Computed values

At the r2SCAN meta-GGA level, a Zn atom (bonded to 5 O; 3.99 Å from the defect) at an O vacancy holding one H (charge -1; as H on metal; the missing O was bonded to 4 Zn; nearest metals Zn at 1.8 Å, Zn at 1.9 Å, Zn at 2.1 Å, Zn at 2.1 Å and Ga at 3.5 Å) in amorphous In-Ga-Zn oxide (In:Ga:Zn = 5:1:6) (remark: not checked against measurements; a learned potential made the glass; it may ionize in a larger cell; metals trap two of the electrons, and in HSE06 such forms are almost never as stable as charge +1; without the cell's charged background, about 0.2 eV higher per unit of positive charge; with the core hole its sign may differ) shows an initial-state contribution to the Zn 1s binding energy shift from the average over Zn atoms in the defect-free film of -0.46 eV and an initial-state chemical shift of the Zn 1s XPS binding energy from the same atom's defect-free value of -0.19 eV.

According to HSE06 hybrid DFT, the H–Cl complex (H_i–Cl_O) in baddeleyite (zirconia) (charge +1, spin 1/2, on the O site with 3 Zr at a mean 2.09 Å, about C1 symmetry, nucleus: O with 4 Zr at 2.15 to 2.25 Å, 2.17 Å from the atom with the most spin) (remark: this charge is never the stable one) has a ¹⁷O principal hyperfine coupling constant (smallest in magnitude) of 2.73 MHz, a ¹⁷O A-tensor eigenvalue of intermediate magnitude of 4.13 MHz, a ¹⁷O principal hyperfine coupling constant (largest in magnitude) of -5.98 MHz and a core-polarization contribution to the ¹⁷O isotropic hyperfine coupling constant of 0.96 MHz.

According to PBEsol + Kubo-Greenwood, Al lattice sites left vacant at random in ruthenium aluminide (Pm-3m, no. 221) (defect concentration 24% on the Al sublattice, 11.8 per 100 sites overall, FM starting configuration, frozen lattice, orientationally averaged) (remark: relaxed without spin) has a ρ_0↑ (↑ = spin parallel to the starting moments) of 150 μΩ-cm and a ρ_0↓ (↓ = spin antiparallel to the starting moments) of 150 μΩ-cm.

At the r²SCAN+rVV10 on rescaled rev-vdW-DF2 geometries level, one Ir_Si substitutional defect at 0.6 Å depth under the h-MoSi2(10-11) surface with Si termination (remark: the same calculation in rev-vdW-DF2 missed its lab check on pure metals) shows a formation energy of substitutional Ir on the Si site (referenced to the elemental solids) of 1.09 eV and an E_seg (vs. equivalent site 4.5 Å deep, negative when this site is preferred) of -0.84 eV.

According to HSE06 hybrid DFT, C_Si near the 4H-SiC(1-100)/SiO2 interface (site coordinated to 4 C in the 4H-SiC layer, at a distance of 2.1 Å from interface 2) (remark: one site in one model) has a total spin magnetization in charge state 0 of 0.00 Bohr magnetons, a C–C bond length, the shortest bond of the C atom, in charge state 0 of 1.631 Å and an atomic charge of C in the intrinsic atomic orbital basis, charge state 0 of 0.09 e.

At the r²SCAN+rVV10 level, polar orthorhombic (Pca21) Hf0.5Zr0.5O2 with uncompensated vacancies on 1.56% of the O sites ((001) film at +2% biaxial strain, one quasi-random Hf16Zr16O63 cell, uniform polarization reversal with the polar and spacer layers swapping roles) (remark: not checked against measurements; the path passes a structure below both polar states) shows a ferroelectric switching energy barrier of 27.8 meV per formula unit.

According to HSE06 hybrid DFT, Al-site Cr (Cr_Al) in Al3GaP4 (P-43m, no. 215) (ordered alloy) (remark: this method missed its lab check) has a most positive stable charge state of 1 e and a q_min (lowest stable charge state) of -1 e.

According to rev-vdW-DF2, Zr(CH3C(CH2)CH3)CpCl2 adsorbed on Al-terminated D023-ZrAl3(110) (remark: a bond is so stretched that an adsorbate may be little more than its pieces; some starts fell apart, so it may be short-lived) has a shortest Zr–Al bond length between adsorbate and surface of 3.01 Å, a shortest C–Al bond length between adsorbate and surface of 2.03 Å, a shortest H–Zr bond length between adsorbate and surface of 2.23 Å, a shortest Cl–Al bond length between adsorbate and surface of 2.30 Å, a Zr-H bond length of the adsorbed species of 2.18 Å and a C-H bond length of the adsorbed species of 1.15 Å.

According to HSE06 hybrid DFT, the Mn–Au complex (Mn_i–Au_Si) in silicon (charge 0, spin 2, about Cs symmetry, nucleus: Si with 4 Si at 2.35 to 2.42 Å and 1 Mn at 2.77 Å, 2.77 Å from the atom with the most spin) (remark: sensitive to the k-mesh; the isotropic part lacks core polarization) has a smallest-magnitude principal value of the ²⁹Si hyperfine tensor of -3.63 MHz, a ²⁹Si principal hyperfine coupling constant (intermediate in magnitude) of -4.27 MHz and a ²⁹Si A-tensor eigenvalue of greatest magnitude of -6.87 MHz.

At the RPBE on r²SCAN geometries level, interstitial Cd in V2AlC (P63/mmc) (remark: not checked against measurements; it pushes an atom of Al off its site) shows a dissolution energy of Cd, referenced to bulk Cd of 4.57 eV.

At the DD-r²SCAN level, C on O's site next to interstitial Cu in α-quartz SiO2 (P3221) (net spin 1 μB at charge +2 and 2 μB at charge +1) (remark: may be a broken-symmetry spin state; the spin is unsure; one vibration describes it poorly; such barriers missed their lab check, and real ones can be far lower) shows an activation barrier for capture of a hole at charge +1, Marcus model of 0.41 eV.

According to RPBE, scandium trialuminide (Pm-3m, no. 221) (L12, (001)[110] shear, remaining stress components relaxed to zero) (remark: not checked against measurements; in r2SCAN an instability sets in before the peak) has an engineering shear strain γ at the ideal shear strength of 28 %.

According to RPBE//r²SCAN+rVV10, the reaction Hf* + F* + HCl(g) → HfCl* + HF(g) at a top Hf atom (originally bonded to 6 F; already out on the surface, 6.3 Å from its lattice site) on HfO2(-111) (monoclinic, fluorinated surface, 18.3 F/nm²) (reconstructed surface, 1.31 nm² cell) (remark: not checked against measurements; the surface has many rebuilt forms, and lower ones may exist; the surface is metastable, as it has a lower form) has a ΔE_rxn for the ligand-uptake step of 0.31 eV.

According to r2SCAN meta-GGA, a Ga atom (bonded to 5 O at 1.83 to 2.20 Å) in amorphous In-Ga-Zn oxide (In:Ga:Zn = 2:3:1) (defect-free, quenched sample 8) (remark: such values missed their lab check; a learned potential made the glass; the sign means little, as η is near 1) has a ⁷¹Ga quadrupole coupling C_Q (eQV_zz/h) of -13.3 MHz and a quadrupolar asymmetry parameter η_Q of 0.97.

At the r2SCAN meta-GGA level, one Ar atom captured by the Au monovacancy in purple plague (Fm-3m, no. 225) (Ar coordinated by 8 Al) shows a lowest of the three local vibrational mode energies of Ar (host atoms fixed) of 16 meV, an Ar LVM energy (middle of 3 modes, fixed host) of 16 meV and a ħω_max of the three Ar modes (fixed host) of 18 meV.

According to r2SCAN meta-GGA, an H on metal at an O vacancy holding two H (charge 0) in amorphous In-Ga-O with In:Ga = 2:1 (remark: such values missed their lab check, which had only other elements; a learned potential made the glass; some sites aren't minima in HSE06; some sites include a lasting rearrangement of the glass) has a site-averaged ²H NMR quadrupolar coupling magnitude C_Q (16 sites) of 0.059 MHz, a ²H C_Q magnitude (min. of 16 sites) of 0.030 MHz, a ²H quadrupole coupling e²qQ/h (C_Q), largest magnitude among 16 sites of 0.089 MHz, a 1σ variation over 16 sites in the unsigned ²H NMR quadrupolar coupling C_Q of 0.019 MHz, a size of the quadrupole coupling C_Q of ²H, mean over the 5 sites where it's bonded to 2 In of 0.042 MHz and a site-averaged ²H quadrupolar coupling magnitude abs(C_Q) over 8 sites bonded to 1 In and 1 Ga of 0.070 MHz.

At the r2SCAN meta-GGA level, the O–Al complex (O_i–Al_Ga) in monoclinic gallium oxide (charge +1, at a 6-fold site of Ga and a 3-fold site of O, C1 symmetry, local vibrational mode: the only one, mainly a stretch of O-O) shows a fractional contribution of the defect's oxygen atom to the kinetic energy of the mode of 0.52 and a fraction of the mode's kinetic energy on one O atom 1.33 Å from the defect O atom of 0.48.

According to PBEsol on rescaled r²SCAN geometries, I diffusing interstitially in titanium monosilicide (Pnma, no. 62) (stable configuration: substitutional I on the Si sublattice plus the ejected Si atom) (remark: not checked against measurements; the lowest interstitial has a host atom off its site, which may take a high barrier to reach; in the undisturbed crystal it would dissolve less, bind to vacancies much more strongly and perhaps move faster; the small cell strains the interstitial, raising its energy; the small cell strains the saddle, raising its energy) has a diffusion barrier along [100] without ZPE correction of 2.09 eV and a ZPE-corrected migration barrier in the [100] direction (ZPE from r2SCAN) of 2.08 eV.

At the DD-PBE0 on HSE06 geometries level, the N–Hf complex (N_O–Hf_Y) in cubic yttrium oxide (charge -1, spin 1/2, on the Y site with 6 O at a mean 2.28 Å, about C1 symmetry, nucleus: Y with 6 O at 2.24 to 2.38 Å, 3.81 Å from the atom with the most spin) shows a spin density integrated over the atom's Voronoi cell of 0.129 electrons.

At the RPBE//rev-vdW-DF2 level, the reaction Si3H8* + F* → SiH3SiH2SiH2* + HF* on Si-terminated IrSi(011) (axes b < a < c) precovered with 5.1 F per nm² (cell cross-section 1.57 nm^2) (remark: the barrier may be too high, as the path starts above the reactants' lowest state; the layer rearranges into a higher form than its reference, and a lower one may exist; only an estimate, as no saddle converged; further bonds break past the saddle) shows an E_a,rev (from separately adsorbed products) of 2.52 eV.

According to PBE0-D3(BJ) on r²SCAN+rVV10 geometries, the reaction B-O + CH3OH → B-OCH3 + H-O of one molecule with one B-O bond in B/P co-doped amorphous silica (3 B and 2 P per 14 Si, Si28B6P4O75 supercell) (one typical site, d(B–O) = 1.35 Å, ∠B–O–Si = 149°, attacked B coordination 3 O, leaving O coordination 1 B + 1 Si) (remark: the same calculation in r2SCAN+rVV10 missed its lab check on reaction energies; the glass is a bond-switching model; the attacked bond doesn't fully break; the energy may include a settling of the glass) has a ΔE_rxn (vs. free molecule + empty glass, negative = favourable) of 0.05 eV.

At the B3LYP-D4/C-PCM with no outer waters level, the aqueous species Hg(C10H12N2O8)(H2O)²⁻ (distorted capped trigonal prismatic, singlet, ligand bound by 2 amine N and 4 carboxyl O; ligand, in any protonation state: ethylenediaminetetraacetate) shows an O-H bond distance (most positive H) of 0.970 Å, a zero-point energy correction of 680.7 kJ mol⁻¹ and a coordination number of the Hg center of 7.

At the HSE06-D3(BJ)//r²SCAN+rVV10 level, the reaction O-H* + Sn(NMe2)4 → O-Sn(NMe2)3* + HNMe2 (first ligand exchange) on hydroxylated wurtzite ZnO(10-10) with 3.0 terminal OH, 3.0 bridging OH and 3.0 H2O per nm² (periodic surface cell, 1.34 nm²) (remark: not checked against measurements) shows an energy of adsorption before reaction, with negative values for bound states of -1.22 eV, a reaction energy after desorption of the gaseous product, relative to the separated reactants of -1.07 eV, an energy of reaction from isolated reactants to isolated products, at the best site identified of -1.26 eV, a reaction energy ΔE, separated reactants → adsorbed products (before desorption) of -1.29 eV and a product desorption energy of 0.22 eV.

According to PBEsol ΔSCF on HSE06 geometries, a Si atom (bonded to 4 O at 1.58 to 1.69 Å; 3.2 Å from the defect's centre; 1.0 Å into the amorphous SiO2 from the interface) at an O vacancy with added Cl (charge +3; 0.5 Å into the amorphous SiO2 from the interface) in a stack of interface model of orthorhombic Hf0.5Zr0.5O2(100) on a-SiO2 (remark: atoms' shifts narrowly missed their lab check; one small model of the interface; the alloy is an ordered stand-in; the frozen core made Si's shifts 12% too large in test molecules) has a Si 2p CLS vs. the same atom with the defect absent of 1.10 eV, an initial-state part of the defect-induced Si 2p BE shift (same atom, with vs. without the defect) of 1.11 eV and a final-state (screening) contribution to the Si 2p binding energy shift relative to the same atom in the defect-free structure of -0.01 eV.

At the r²SCAN-D4/SMD//B3LYP-D4 level, Sn–O bond cleavage in Sn(OH)2F-OSn(OH)3 (a cluster model of SnO2) by HF2⁻ in aqueous solution (3 extra explicit H2O, [etchant] = 1 M, incoming ligand coordinates to the metal first) (remark: this method missed its lab check; the change with temperature is unreliable; the metal has fewer neighbors than in many solids, so may react far more easily than its film; the metal may hold too few waters; ωB97M-V's barriers on metals are below measured ones; forms with a further bridge, which can be much lower, were left out) shows a log₁₀(k_TST/s⁻¹) per bond (80 °C, [etchant] = 1 M) of 1.0.

According to HSE06 ΔSCF on HSE06+D3(BJ) geometries, an added F atom (bonded to 3 W at 2.17 to 2.22 Å; 2.3 Å into the monolayer WSe2 from the interface) at a Se vacancy with added 2 F (charge 0; 1.3 Å into the monolayer WSe2 from the interface) in a stack of a-HfO2-coated WSe2 monolayer (remark: atoms' shifts narrowly missed their lab check; one small model of the interface) has a F 1s core binding energy relative to E_V of monolayer WSe2, with one-line calibration to experiment of 685.48 eV.

According to r2SCAN meta-GGA, an O atom (bonded to 2 Ga and 2 Zn; 3.01 Å from the defect) at an O vacancy holding two H (charge +2; as one H on metal and a hydroxyl; the missing O was bonded to 4 Zn; nearest metals Zn at 1.8 Å, Zn at 1.9 Å, Zn at 2.1 Å, Zn at 2.4 Å and Zn at 3.4 Å) in amorphous Ga-Zn-O with Ga:Zn = 1:2 (remark: such values missed their lab check; a learned potential made the glass) has a C_Q(¹⁷O) of -3.73 MHz and a quadrupolar asymmetry parameter η_Q of 0.49.

According to HSE06 on r²SCAN geometries, a Ga atom (bonded to 4 O; 3.57 Å from the defect) at an O vacancy holding one H (charge -1; as H on metal; the missing O was bonded to 2 Ga and 1 Zn; nearest metals Ga at 1.4 Å, Ga at 1.6 Å, Zn at 1.7 Å, Zn at 3.2 Å and Zn at 3.3 Å) in amorphous Ga-Zn-O with Ga:Zn = 1:5 (remark: such values missed their lab check; a learned potential made the glass; it may ionize in a larger cell; metals trap two of the electrons, and in HSE06 such forms are almost never as stable as charge +1) has a ⁷¹Ga quadrupole coupling C_Q (eQV_zz/h) of 28.0 MHz.

According to LAK on r²SCAN geometries, an O atom (bonded to 1 In, 1 Ga and 2 Zn; 3.83 Å from the defect) at an O vacancy holding one H (charge +1; as H on metal; the missing O was bonded to 2 In and 2 Zn; nearest metals Zn at 1.8 Å, In at 2.0 Å, In at 2.5 Å, Zn at 2.7 Å and In at 3.5 Å) in amorphous phase of In-Ga-Zn-O with 2:1:3 cation stoichiometry (remark: such values missed their lab check; a learned potential made the glass) has a C_Q(¹⁷O) of -2.70 MHz.

At the DD-r²SCAN level, Ir on Ga's site in zinc-blende GaAs (F-43m) (net spin 2 μB at charge 0 and 3 μB at charge -1) (remark: the spin is unsure) shows a (0/1−) acceptor level above the valence band of 0.84 eV and a (0/1−) acceptor level below the conduction band of 0.51 eV.

According to DD-PBE0 on HSE06 geometries, Al-site Hf (Hf_Al) in θ-alumina (charge 0, spin 1/2, on the Al site with 6 O at a mean 1.93 Å, about Cs symmetry, nucleus: Al with 6 O at 1.81 to 1.99 Å, 3.05 Å from the atom with the most spin, mean of 2 alike) (remark: the isotropic part lacks core polarization) has a ²⁷Al isotropic hyperfine coupling constant of 61.1 MHz and a ²⁷Al anisotropic hyperfine constant b (A∥ = a + 2b) of 1.74 MHz.

At the PBEsol on r²SCAN geometries level, solute Bi atoms in tantalum nitride (P-62m, no. 189) (rich limits from the elemental reference phases or the onset of spontaneous vacancy formation, neglecting secondary compound phases) (remark: the same calculation in r2SCAN missed its lab check; may not be converged with the cell's size; this route is in doubt) shows an equilibrium activation energy Q for diffusion via Ta vacancies in the Ta-rich limit, measured from its lowest-energy site of 7.66 eV and a N-rich equilibrium activation enthalpy of diffusion via V_Ta, with its most stable site as the zero of energy of 4.97 eV.